At the BLYP level, tetragonal Zr2Ga (I4/mmm) shows an electronic DOS in a window of about ±0.2 eV centered on the Fermi energy of 0.948 states/eV per atom and a Fermi velocity averaged over the Fermi surface of 3.541 10⁵ m/s.